DFT results

amorphous InGaZnO4 (a-InGaZnO4), O atom (bonded to 2 In and 1 Ga; 3.53 Å from the defect) at an O vacancy holding one H (charge +1; as H on metal; the missing O was bonded to 2 In and 1 Ga; nearest metals Ga at 1.9 Å, In at 2.1 Å, In at 2.7 Å, In at 3.5 Å and In at 3.6 Å) by r²SCAN (remark: such values missed their lab check; a learned potential made the glass) → NQCC C_Q for ¹⁷O 5.38 MHz, ηQ 0.30